Formula & Symmetry & Case & Functional & Enthalpy of formation [eV per atom] & experiment \\
\hline
monoclinic perovskite ScBiO3 & - & - & hybrid DFT (HSE06) & -2.39 & - \\
Mg3InN & Pm-3m & - & hybrid DFT (HSE06) & -0.33 & - \\
BaSnS3 & Pnma & - & r2SCAN+rVV10 & -1.37 & - \\
YAlSiO5 & Pbam & - & DFT (r2SCAN) & -3.41 & - \\
rutile SnO2 & P4_2/mnm & - & HSE06+D3 & -1.80 & formation enthalpy -577.63 kJ/mol, or -1.9956 eV/atom (tetragonal, 298 K) \\
SrCa3Ti8F40 & Cm & - & PBE0 & -3.71 & - \\
InSc2Te4 & Cmcm & - & DFT (r2SCAN) & -1.07 & - \\
paratellurite (TeO2) & - & nonmagnetic calculation & hybrid DFT (HSE06) & -0.93 & TeO2 (P41212): formation enthalpy -321.7 kJ/mol (298 K) \\
BiTi2Zr & Cmcm & - & DFT (r2SCAN) & -0.23 & - \\
AlCu2BO4 & I-4 & - & DFT (r2SCAN) & -1.86 & - \\
Ti2ScN2 & R-3m & - & DFT (r2SCAN) & -1.70 & - \\
Ga7BN8 & Cm & - & r2SCAN+rVV10 & -0.67 & - \\
Zr2PSe2 & R-3m & - & r2SCAN+D4 & -1.57 & - \\
Sr6Si2O & P2_1/c & - & DFT (r2SCAN) & -0.91 & - \\
ZnSb2O6 & P42/mnm & - & hybrid DFT (HSE06) & -1.45 & - \\
InZr & P4/mmm & - & DFT (r2SCAN) & -0.43 & - \\